Computed values

* gaseous AlF(CH3)2: RPBE//r2SCAN+rVV10 (remark: only r2SCAN+rVV10 has a lab check's verdict) dimerisation energy (per dimer, negative if bound) -1.40 eV
* gaseous InF2Br: ωB97M-V//r2SCAN+rVV10 (remark: only r2SCAN+rVV10 has a lab check's verdict) dimerisation energy (per dimer, negative if bound) -2.09 eV
* gaseous GaF(C2H5)2: HSE06-D3(BJ)//r2SCAN+rVV10 (remark: only r2SCAN+rVV10 has a lab check's verdict) dimerisation energy (per dimer, negative if bound) -1.63 eV